{"formula": "manganese aluminum (MnAl)", "sg": "Pm-3m", "case": "+1.5% [111] uniaxial strain", "xc": "WC", "atomic volume [Å³/atom]": 13}
{"formula": "KAuH3", "sg": "I4/mmm", "xc": "PET-OMat-S (machine-learned potential)", "C44 [GPa]": 8.63, "Poisson's ratio (Hill)": 0.226, "polycrystalline longitudinal sound velocity [km/s]": 2.245, "aggregate shear-wave velocity VS [km/s]": 1.336, "Debye temperature from elastic wave velocities [K]": 177.7}